At the LAK with a full core hole on r2SCAN geometries level, an O atom (neighbours In at 2.09 Å (which has 6 O), In at 2.10 Å (5 O), In at 2.11 Å (6 O)) in amorphous InGaZnO₄ generated with a cooling rate of 3 K/ps (defect-free, quenched sample 8, 1 eV broadening, energy scale calibrated to ZnO's measured peak) (remark: such values missed their lab check; a learned potential made the glass) shows a X-ray absorption onset E_onset at the O K edge (0.25 Mb criterion) of 531.50 eV, an O K-edge XAS centroid (528–548 eV) of 538.20 eV, a photon energy of the 1st of 3 absorption maxima at the oxygen K edge of 533.1 eV, an absorption peak position E_peak at the O K edge (peak 2 of 3) of 538.6 eV and an O K-edge photoabsorption peak location (no. 3 of 3) of 544.8 eV. According to r2SCAN with a full core hole, an O atom (neighbours Ga at 1.87 Å (which has 4 O), Zn at 2.03 Å (4 O), In at 2.06 Å (3 O), Zn at 2.17 Å (4 O); 3.27 Å from the defect) at an O vacancy (charge +2; the missing O was bonded to 2 In and 2 Zn; nearest metals In at 2.4 Å, In at 2.4 Å, Zn at 2.6 Å, Zn at 3.4 Å and Zn at 3.5 Å) in amorphous mixed oxide of indium, gallium and zinc in the atomic proportions 2:1:3 (1 eV broadening, energy scale calibrated to ZnO's measured peak) (remark: such values missed their lab check; a learned potential made the glass) has a X-ray absorption onset E_onset at the O K edge (0.25 Mb criterion) of 530.97 eV, an O K-edge XAS centroid (528–548 eV) of 538.60 eV, a photon energy of the 1st of 4 absorption maxima at the oxygen K edge of 531.4 eV, an absorption peak position E_peak at the O K edge (peak 2 of 4) of 534.3 eV, an O K-edge photoabsorption peak location (no. 3 of 4) of 537.8 eV and an O K-edge XAS peak position (4th of 4 peaks) of 541.1 eV. According to r2SCAN with a full core hole, an O atom (neighbours Ga at 1.83 Å (which has 4 O), Zn at 1.97 Å (4 O), Zn at 2.07 Å (4 O), Zn at 2.31 Å (4 O)) in amorphous oxide of Ga and Zn in the atomic ratio 1:1 (defect-free, quenched sample 3, 1 eV broadening, energy scale calibrated to ZnO's measured peak) (remark: such values missed their lab check; a learned potential made the glass) has a X-ray absorption onset E_onset at the O K edge (0.25 Mb criterion) of 532.25 eV, an O K-edge XAS centroid (528–548 eV) of 538.40 eV, a photon energy of the 1st of 3 absorption maxima at the oxygen K edge of 533.9 eV, an absorption peak position E_peak at the O K edge (peak 2 of 3) of 537.6 eV and an O K-edge photoabsorption peak location (no. 3 of 3) of 543.5 eV. At the LAK with a full core hole on r2SCAN geometries level, an O atom (neighbours Ga at 1.86 Å (which has 4 O), Zn at 1.96 Å (4 O), In at 2.07 Å (5 O)) in amorphous mixed oxide of indium, gallium and zinc in the atomic proportions 4:1:1 (defect-free, quenched sample 7, 1 eV broadening, energy scale calibrated to ZnO's measured peak) (remark: such values missed their lab check; a learned potential made the glass) shows a X-ray absorption onset E_onset at the O K edge (0.25 Mb criterion) of 531.90 eV, an O K-edge XAS centroid (528–548 eV) of 538.65 eV, a photon energy of the 1st of 3 absorption maxima at the oxygen K edge of 534.5 eV, an absorption peak position E_peak at the O K edge (peak 2 of 3) of 536.2 eV and an O K-edge photoabsorption peak location (no. 3 of 3) of 544.5 eV. At the LAK with a full core hole on r2SCAN geometries level, an O atom (neighbours In at 2.06 Å (which has 5 O), In at 2.10 Å (5 O), In at 2.15 Å (6 O)) in amorphous oxide of In and Zn in the atomic ratio 5:1 (defect-free, quenched sample 3, 1 eV broadening, energy scale calibrated to ZnO's measured peak) (remark: such values missed their lab check; a learned potential made the glass) shows a X-ray absorption onset E_onset at the O K edge (0.25 Mb criterion) of 530.99 eV, an O K-edge XAS centroid (528–548 eV) of 538.17 eV, a photon energy of the 1st of 3 absorption maxima at the oxygen K edge of 532.7 eV, an absorption peak position E_peak at the O K edge (peak 2 of 3) of 537.9 eV and an O K-edge photoabsorption peak location (no. 3 of 3) of 541.3 eV. At the r2SCAN with a full core hole level, an O atom (neighbours Zn at 1.92 Å (which has 4 O), Zn at 1.93 Å (4 O), In at 2.06 Å (5 O), Zn at 2.32 Å (4 O); 3.52 Å from the defect) at an O vacancy (charge +2; the missing O was bonded to 2 In and 1 Zn; nearest metals In at 2.4 Å, In at 2.4 Å, Zn at 2.7 Å, Zn at 3.0 Å and Zn at 3.4 Å) in amorphous oxide of In and Zn in the atomic ratio 1:3 (1 eV broadening, energy scale calibrated to ZnO's measured peak) (remark: such values missed their lab check; a learned potential made the glass) shows a X-ray absorption onset E_onset at the O K edge (0.25 Mb criterion) of 531.72 eV, an O K-edge XAS centroid (528–548 eV) of 538.55 eV, a photon energy of the 1st of 3 absorption maxima at the oxygen K edge of 534.2 eV, an absorption peak position E_peak at the O K edge (peak 2 of 3) of 536.9 eV and an O K-edge photoabsorption peak location (no. 3 of 3) of 540.7 eV. At the LAK with a full core hole on r2SCAN geometries level, an O atom (neighbours Ga at 1.93 Å (which has 4 O), In at 2.10 Å (6 O), In at 2.17 Å (6 O), In at 2.34 Å (7 O)) in amorphous oxide of In and Ga in the atomic ratio 2:1 (defect-free, quenched sample 4, 1 eV broadening, energy scale calibrated to ZnO's measured peak) (remark: such values missed their lab check; a learned potential made the glass) shows a X-ray absorption onset E_onset at the O K edge (0.25 Mb criterion) of 532.34 eV, an O K-edge XAS centroid (528–548 eV) of 538.57 eV, a photon energy of the 1st of 2 absorption maxima at the oxygen K edge of 534.0 eV and an absorption peak position E_peak at the O K edge (peak 2 of 2) of 538.2 eV. According to r2SCAN with a full core hole, an O atom (neighbours Zn at 1.81 Å (which has 3 O), Ga at 1.86 Å (4 O), Zn at 1.99 Å (4 O); 2.44 Å from the defect) at an O vacancy (charge +2; the missing O was bonded to 1 Ga and 3 Zn; nearest metals Ga at 2.1 Å, Zn at 2.4 Å, Zn at 2.4 Å, Zn at 2.6 Å and Zn at 3.3 Å) in amorphous oxide of Ga and Zn in the atomic ratio 1:2 (1 eV broadening, energy scale calibrated to ZnO's measured peak) (remark: such values missed their lab check; a learned potential made the glass; includes a lasting rearrangement of the glass) has a X-ray absorption onset E_onset at the O K edge (0.25 Mb criterion) of 531.68 eV, an O K-edge XAS centroid (528–548 eV) of 538.59 eV, a photon energy of the 1st of 3 absorption maxima at the oxygen K edge of 535.6 eV, an absorption peak position E_peak at the O K edge (peak 2 of 3) of 544.5 eV and an O K-edge photoabsorption peak location (no. 3 of 3) of 546.9 eV. According to r2SCAN with a full core hole, an O atom (neighbours Zn at 1.98 Å (which has 4 O), In at 2.11 Å (5 O), In at 2.11 Å (6 O)) in amorphous In-Ga-Zn oxide (In:Ga:Zn = 2:3:1) (defect-free, quenched sample 8, 1 eV broadening, energy scale calibrated to ZnO's measured peak) (remark: such values missed their lab check; a learned potential made the glass) has a X-ray absorption onset E_onset at the O K edge (0.25 Mb criterion) of 531.13 eV, an O K-edge XAS centroid (528–548 eV) of 538.15 eV, a photon energy of the 1st of 5 absorption maxima at the oxygen K edge of 532.3 eV, an absorption peak position E_peak at the O K edge (peak 2 of 5) of 535.9 eV, an O K-edge photoabsorption peak location (no. 3 of 5) of 537.6 eV and an O K-edge XAS peak position (4th of 5 peaks) of 540.1 eV. According to r2SCAN with half a core hole, the O atom (of those within 4 Å) whose 1s level changes most at an O vacancy (charge +2) in amorphous oxide of In and Zn in the atomic ratio 2:1 (remark: such values missed their lab check; a learned potential made the glass; some sites aren't minima in HSE06; some sites include a lasting rearrangement of the glass) has a mean O K-edge absorption onset over 35 sites (cross-section threshold 0.25 Mb, 1 eV broadening, calibrated to the measured ZnO peak) of 531.05 eV, a minimum O K-edge absorption onset over 35 sites (cross-section threshold 0.25 Mb, 1 eV broadening, calibrated to the measured ZnO peak) of 530.63 eV, a maximum O K-edge absorption onset over 35 sites (cross-section threshold 0.25 Mb, 1 eV broadening, calibrated to the measured ZnO peak) of 531.76 eV, a 1σ spread in the O K-edge onset energy across 35 sites of 0.26 eV, a photon energy at which the O K-edge cross-section first reaches 0.25 Mb, averaged over the 4 sites bonded to 2 In and 1 Zn (1 eV broadening, calibrated to the measured ZnO peak) of 530.96 eV and a photon energy at which the O K-edge cross-section first reaches 0.25 Mb, averaged over the 3 sites bonded to 2 In and 2 Zn (1 eV broadening, calibrated to the measured ZnO peak) of 531.11 eV. According to r2SCAN with half a core hole, an O atom (neighbours Ga at 1.84 Å (which has 4 O), Zn at 1.98 Å (4 O), Zn at 2.00 Å (4 O)) in amorphous oxide of Ga and Zn in the atomic ratio 1:5 (defect-free, quenched sample 7, 1 eV broadening, energy scale calibrated to ZnO's measured peak) (remark: such values missed their lab check; a learned potential made the glass) has a X-ray absorption onset E_onset at the O K edge (0.25 Mb criterion) of 531.88 eV, an O K-edge XAS centroid (528–548 eV) of 538.86 eV, a photon energy of the 1st of 2 absorption maxima at the oxygen K edge of 538.3 eV and an absorption peak position E_peak at the O K edge (peak 2 of 2) of 546.9 eV. At the r2SCAN with a full core hole level, an O atom (neighbours Ga at 1.81 Å (which has 4 O), In at 2.10 Å (5 O), In at 2.16 Å (6 O)) in amorphous In-Ga-Zn oxide (In:Ga:Zn = 5:1:3) (defect-free, quenched sample 5, 1 eV broadening, energy scale calibrated to ZnO's measured peak) (remark: such values missed their lab check; a learned potential made the glass) shows a X-ray absorption onset E_onset at the O K edge (0.25 Mb criterion) of 531.91 eV, an O K-edge XAS centroid (528–548 eV) of 538.68 eV, a photon energy of the 1st of 3 absorption maxima at the oxygen K edge of 533.7 eV, an absorption peak position E_peak at the O K edge (peak 2 of 3) of 537.8 eV and an O K-edge photoabsorption peak location (no. 3 of 3) of 545.6 eV. According to r2SCAN with half a core hole, an O atom (neighbours Zn at 2.05 Å (which has 4 O), Zn at 2.07 Å (4 O), Zn at 2.07 Å (5 O), In at 2.16 Å (5 O)) in amorphous oxide of In and Zn in the atomic ratio 1:2 (defect-free, quenched sample 6, 1 eV broadening, energy scale calibrated to ZnO's measured peak) (remark: such values missed their lab check; a learned potential made the glass) has a X-ray absorption onset E_onset at the O K edge (0.25 Mb criterion) of 531.23 eV, an O K-edge XAS centroid (528–548 eV) of 538.64 eV, a photon energy of the 1st of 4 absorption maxima at the oxygen K edge of 534.5 eV, an absorption peak position E_peak at the O K edge (peak 2 of 4) of 536.8 eV, an O K-edge photoabsorption peak location (no. 3 of 4) of 543.4 eV and an O K-edge XAS peak position (4th of 4 peaks) of 547.4 eV. According to LAK with a full core hole on r2SCAN geometries, an O atom (neighbours Ga at 1.85 Å (which has 4 O), Ga at 1.92 Å (5 O), Zn at 2.02 Å (4 O)) in amorphous oxide of Ga and Zn in the atomic ratio 5:1 (defect-free, quenched sample 8, 1 eV broadening, energy scale calibrated to ZnO's measured peak) (remark: such values missed their lab check; a learned potential made the glass) has a X-ray absorption onset E_onset at the O K edge (0.25 Mb criterion) of 532.59 eV, an O K-edge XAS centroid (528–548 eV) of 538.57 eV, a photon energy of the 1st of 2 absorption maxima at the oxygen K edge of 534.3 eV and an absorption peak position E_peak at the O K edge (peak 2 of 2) of 538.8 eV. According to r2SCAN with half a core hole, an O atom (neighbours Ga at 1.91 Å (which has 4 O), Ga at 1.95 Å (4 O), In at 2.15 Å (5 O); 1.7 Å from the defect) at an O vacancy (charge +2; the missing O was bonded to 1 In and 2 Ga; nearest metals Ga at 1.8 Å, In at 2.1 Å, Ga at 2.6 Å, Ga at 3.2 Å and In at 3.3 Å) in amorphous oxide of In and Ga in the atomic ratio 1:2 (1 eV broadening, energy scale calibrated to ZnO's measured peak) (remark: such values missed their lab check; a learned potential made the glass; includes a lasting rearrangement of the glass) has a X-ray absorption onset E_onset at the O K edge (0.25 Mb criterion) of 532.10 eV, an O K-edge XAS centroid (528–548 eV) of 538.73 eV, a photon energy of the 1st of 3 absorption maxima at the oxygen K edge of 534.5 eV, an absorption peak position E_peak at the O K edge (peak 2 of 3) of 537.8 eV and an O K-edge photoabsorption peak location (no. 3 of 3) of 542.7 eV. According to LAK with a full core hole on r2SCAN geometries, an O atom (neighbours Ga at 1.83 Å (which has 4 O), Zn at 1.97 Å (4 O), In at 2.05 Å (5 O), Zn at 2.42 Å (6 O)) in amorphous In-Ga-Zn oxide (In:Ga:Zn = 3:1:2) (defect-free, quenched sample 6, 1 eV broadening, energy scale calibrated to ZnO's measured peak) (remark: such values missed their lab check; a learned potential made the glass) has a X-ray absorption onset E_onset at the O K edge (0.25 Mb criterion) of 532.13 eV, an O K-edge XAS centroid (528–548 eV) of 538.67 eV, a photon energy of the 1st of 2 absorption maxima at the oxygen K edge of 535.2 eV and an absorption peak position E_peak at the O K edge (peak 2 of 2) of 541.1 eV. According to r2SCAN with a full core hole, a hydroxyl's O at interstitial H (charge +1) in amorphous In-Ga oxide (In:Ga = 1:5) (remark: such values missed their lab check; a learned potential made the glass; some sites include a lasting rearrangement of the glass) has a mean O K-edge absorption onset over 32 sites (cross-section threshold 0.25 Mb, 1 eV broadening, calibrated to the measured ZnO peak) of 533.89 eV, a minimum O K-edge absorption onset over 32 sites (cross-section threshold 0.25 Mb, 1 eV broadening, calibrated to the measured ZnO peak) of 533.21 eV, a maximum O K-edge absorption onset over 32 sites (cross-section threshold 0.25 Mb, 1 eV broadening, calibrated to the measured ZnO peak) of 534.88 eV, a 1σ spread in the O K-edge onset energy across 32 sites of 0.36 eV, a mean O K-edge absorption onset over the 14 sites bonded to 2 Ga (cross-section threshold 0.25 Mb, 1 eV broadening, calibrated to the measured ZnO peak) of 534.10 eV and a photon energy at which the O K-edge cross-section first reaches 0.25 Mb, averaged over the 5 sites bonded to 2 In and 1 Ga (1 eV broadening, calibrated to the measured ZnO peak) of 533.70 eV. According to LAK with a full core hole on r2SCAN geometries, an O atom (neighbours Ga at 1.82 Å (which has 4 O), Ga at 1.84 Å (5 O), Ga at 2.34 Å (4 O); 2.8 Å from the defect) at an O vacancy (charge 0; the missing O was bonded to 3 Ga; nearest metals Ga at 1.7 Å, Ga at 1.7 Å, Ga at 2.1 Å, Ga at 3.1 Å and Ga at 3.2 Å) in glassy Ga₂O₃ (1 eV broadening, energy scale calibrated to ZnO's measured peak) (remark: such values missed their lab check; a learned potential made the glass) has a X-ray absorption onset E_onset at the O K edge (0.25 Mb criterion) of 532.00 eV, an O K-edge XAS centroid (528–548 eV) of 538.23 eV, a photon energy of the 1st of 3 absorption maxima at the oxygen K edge of 533.9 eV, an absorption peak position E_peak at the O K edge (peak 2 of 3) of 537.3 eV and an O K-edge photoabsorption peak location (no. 3 of 3) of 540.0 eV. According to LAK with a full core hole on r2SCAN geometries, an O atom (neighbours Ga at 1.86 Å (which has 4 O), Ga at 1.88 Å (4 O), Zn at 2.08 Å (4 O)) in amorphous In-Ga-Zn oxide (In:Ga:Zn = 1:2:1) (defect-free, quenched sample 5, rearranged to a lower form, 1 eV broadening, energy scale calibrated to ZnO's measured peak) (remark: such values missed their lab check; a learned potential made the glass) has a X-ray absorption onset E_onset at the O K edge (0.25 Mb criterion) of 532.21 eV, an O K-edge XAS centroid (528–548 eV) of 538.41 eV, a photon energy of the 1st of 2 absorption maxima at the oxygen K edge of 534.7 eV and an absorption peak position E_peak at the O K edge (peak 2 of 2) of 538.2 eV. According to LAK with a full core hole on r2SCAN geometries, an O atom (neighbours In at 2.05 Å (which has 4 O), In at 2.14 Å (6 O), In at 2.22 Å (6 O), In at 2.51 Å (6 O)) in amorphous oxide of In and Ga in the atomic ratio 3:1 (defect-free, quenched sample 7, 1 eV broadening, energy scale calibrated to ZnO's measured peak) (remark: such values missed their lab check; a learned potential made the glass) has a X-ray absorption onset E_onset at the O K edge (0.25 Mb criterion) of 531.48 eV, an O K-edge XAS centroid (528–548 eV) of 537.88 eV, a photon energy of the 1st of 3 absorption maxima at the oxygen K edge of 533.9 eV, an absorption peak position E_peak at the O K edge (peak 2 of 3) of 537.1 eV and an O K-edge photoabsorption peak location (no. 3 of 3) of 541.0 eV. At the r2SCAN with half a core hole level, an O atom (neighbours Ga at 1.84 Å (which has 4 O), Ga at 1.90 Å (4 O), Ga at 1.90 Å (5 O)) in amorphous oxide of Ga and Zn in the atomic ratio 2:1 (defect-free, quenched sample 7, 1 eV broadening, energy scale calibrated to ZnO's measured peak) (remark: such values missed their lab check; a learned potential made the glass) shows a X-ray absorption onset E_onset at the O K edge (0.25 Mb criterion) of 532.93 eV, an O K-edge XAS centroid (528–548 eV) of 539.64 eV, a photon energy of the 1st of 3 absorption maxima at the oxygen K edge of 536.5 eV, an absorption peak position E_peak at the O K edge (peak 2 of 3) of 541.5 eV and an O K-edge photoabsorption peak location (no. 3 of 3) of 544.1 eV. At the r2SCAN with half a core hole level, an O atom (neighbours In at 2.12 Å (which has 6 O), In at 2.18 Å (6 O), In at 2.27 Å (6 O), In at 2.45 Å (6 O)) in amorphous oxide of In and Zn in the atomic ratio 1:1 (defect-free, quenched sample 5, 1 eV broadening, energy scale calibrated to ZnO's measured peak) (remark: such values missed their lab check; a learned potential made the glass) shows a X-ray absorption onset E_onset at the O K edge (0.25 Mb criterion) of 531.10 eV, an O K-edge XAS centroid (528–548 eV) of 537.94 eV, a photon energy of the 1st of 3 absorption maxima at the oxygen K edge of 533.3 eV, an absorption peak position E_peak at the O K edge (peak 2 of 3) of 537.6 eV and an O K-edge photoabsorption peak location (no. 3 of 3) of 539.5 eV. According to LAK with a full core hole on r2SCAN geometries, an O atom (neighbours In at 2.08 Å (which has 5 O), In at 2.17 Å (6 O), In at 2.20 Å (6 O), In at 2.58 Å (6 O)) in glassy In₂O₃ (defect-free, quenched sample 5, 1 eV broadening, energy scale calibrated to ZnO's measured peak) (remark: such values missed their lab check; a learned potential made the glass) has a X-ray absorption onset E_onset at the O K edge (0.25 Mb criterion) of 531.34 eV, an O K-edge XAS centroid (528–548 eV) of 537.80 eV, a photon energy of the 1st of 2 absorption maxima at the oxygen K edge of 533.5 eV and an absorption peak position E_peak at the O K edge (peak 2 of 2) of 537.9 eV. According to r2SCAN with half a core hole, an O atom (neighbours Ga at 1.89 Å (which has 3 O), Zn at 1.98 Å (4 O), In at 2.09 Å (5 O); 2.6 Å from the defect) at an O vacancy (charge 0; the missing O was bonded to 2 In and 1 Ga; nearest metals Ga at 1.6 Å, In at 1.7 Å, In at 2.2 Å, Zn at 3.8 Å and In at 3.9 Å) in amorphous mixed oxide of indium, gallium and zinc in the atomic proportions 2:1:1 (1 eV broadening, energy scale calibrated to ZnO's measured peak) (remark: such values missed their lab check; a learned potential made the glass) has a X-ray absorption onset E_onset at the O K edge (0.25 Mb criterion) of 530.68 eV, an O K-edge XAS centroid (528–548 eV) of 538.49 eV, a photon energy of the 1st of 4 absorption maxima at the oxygen K edge of 533.3 eV, an absorption peak position E_peak at the O K edge (peak 2 of 4) of 535.5 eV, an O K-edge photoabsorption peak location (no. 3 of 4) of 537.7 eV and an O K-edge XAS peak position (4th of 4 peaks) of 540.9 eV. At the LAK with a full core hole on r2SCAN geometries level, an O atom (neighbours Ga at 1.96 Å (which has 5 O), Zn at 2.00 Å (4 O), In at 2.06 Å (4 O)) in amorphous mixed oxide of indium, gallium and zinc in the atomic proportions 1:1:2 (defect-free, quenched sample 8, 1 eV broadening, energy scale calibrated to ZnO's measured peak) (remark: such values missed their lab check; a learned potential made the glass) shows a X-ray absorption onset E_onset at the O K edge (0.25 Mb criterion) of 530.71 eV, an O K-edge XAS centroid (528–548 eV) of 538.55 eV, a photon energy of the 1st of 3 absorption maxima at the oxygen K edge of 534.2 eV, an absorption peak position E_peak at the O K edge (peak 2 of 3) of 539.2 eV and an O K-edge photoabsorption peak location (no. 3 of 3) of 546.0 eV. According to LAK with a full core hole on r2SCAN geometries, an O atom (neighbours Ga at 1.84 Å (which has 4 O), Zn at 1.93 Å (4 O), In at 2.15 Å (5 O)) in amorphous mixed oxide of indium, gallium and zinc in the atomic proportions 1:3:2 (defect-free, quenched sample 6, 1 eV broadening, energy scale calibrated to ZnO's measured peak) (remark: such values missed their lab check; a learned potential made the glass) has a X-ray absorption onset E_onset at the O K edge (0.25 Mb criterion) of 531.79 eV, an O K-edge XAS centroid (528–548 eV) of 538.45 eV, a photon energy of the 1st of 3 absorption maxima at the oxygen K edge of 533.8 eV, an absorption peak position E_peak at the O K edge (peak 2 of 3) of 541.1 eV and an O K-edge photoabsorption peak location (no. 3 of 3) of 545.7 eV.